formula	space group	functional	remark	result
Ba2Ag2CuZnF14	C2/c	r²SCAN shifted to the HSE06 gap	-	long-wavelength limit of the optical refractive index n∞ 3.36; high-frequency dielectric constant 11.3; 589 nm refractive index 2.00; birefringence in the long-wavelength limit 1.993; 589 nm birefringence 0.266; threshold energy for direct absorption of 1 per micrometer 0.50 eV
In7Sn3Bi2	P2/m	r²SCAN	-	Fermi-level density of states 0.45 per eV per atom
trigonal RbInW2O8	P-3m1	r²SCAN	-	B/G 1.75; vl 3.33 km/s; transverse sound velocity 1.90 km/s; average sound speed v_avg 2.11 km/s; T_Debye 236 K; minimum lattice thermal conductivity κ_min 0.56 W/m-K
triclinic C16H28Co2N2O22P4	P-1	r²SCAN+rVV10	-	stiffness coefficient c45 -7.5 GPa; stiffness coefficient c46 -3.2 GPa; stiffness coefficient c56 4.4 GPa
tetragonal Ba2Ag3ZnSn4	P-4m2	r²SCAN	-	mean imaginary part of the interband dielectric function from 800 to 2500 nm 23
tetragonal SrRuRhGe2	I-4m2	r²SCAN	-	Ge quadrupolar coupling constant CQ (absolute value) 38.4 MHz; highest Ge NQR frequency 6.27 MHz
La2SnO5	Pbam	r²SCAN + spin-orbit coupling	-	magnitude of the valence-band spin splitting 0.00 meV; VB spin-splitting coefficient α 0.00 eV Å; CB spin splitting 0.00 meV; conduction band spin splitting parameter αc 0.00 eV Å
rhombohedral Tm(HCO2)3	R3m	r²SCAN shifted to the HSE06 gap	4f levels left out	threshold energy for direct absorption of 1 per micrometer 6.06 eV; calculated absorption onset relative to the band gap 0.26 eV; threshold energy for direct absorption of 10 per micrometer 6.97 eV; direct absorption coefficient at 589 nm 0.00 per μm; η_max of an ideal 0.5 μm thick solar cell (direct transitions only) 0.0 %
ScHf5N6	C2/m	r²SCAN	-	bare intraband plasma frequency ħω_p 7.52 eV; lowest unscreened intraband plasma energy over electric-field directions 7.06 eV; lowest plasmon energy ħω_pl 3.20 eV; width of the transparent region above the plasmon frequency 0.19 eV; −Re(ε)/Im(ε) at a wavelength of 633 nm 10; opaque-surface solar absorptance α_sol 10 %
Ag6ZnGa5	C2/m	r²SCAN	-	stiffness coefficient c46 0.5 GPa
monoclinic Cs2Rb2KSb2As2	C2/m	r²SCAN+rVV10	-	DOS at the Fermi level (SOC included) 0.27 per eV per atom
triclinic Sr5Cr3F19	P1	r²SCAN+U	-	Js 0.28 T
trigonal K3V5O14	P31m	r²SCAN shifted to the HSE06 gap	-	long-wavelength limit of the optical refractive index n∞ 2.04; high-frequency dielectric constant 4.17; 589 nm refractive index 2.14; birefringence in the long-wavelength limit 0.099; 589 nm birefringence 0.166; Abbe number Vd 13
tetragonal Mg4Rh5Ga	P4/mmm	r²SCAN	-	(ρλ)_max (worst transport axis) 15.0 ×10⁻¹⁶ Ω m²
V3Mo2B6	Cmmm	r²SCAN	-	stiffness coefficient c11 617 GPa; stiffness coefficient c12 160 GPa; stiffness coefficient c13 154 GPa; stiffness coefficient c22 601 GPa; stiffness coefficient c23 186 GPa; stiffness coefficient c33 530 GPa
orthorhombic Ni2MnO2(BO3)	Pbam	r²SCAN+U shifted to the HSE06 gap	-	RI at 589 nm (along a) 2.15; RI at 589 nm (along b) 1.99; refractive index nc at 589 nm 2.21